First-principles data

With perturbation theory for phonon-assisted absorption (PBEsol, moved to HSE06's band edges), we obtain for GeSi₂ (No. 164) a phonon-assisted absorption coefficient just above the gap of 71.0 per cm and a phonon-assisted absorption coefficient 0.2 eV above the gap at 10 K of 29.2 per cm.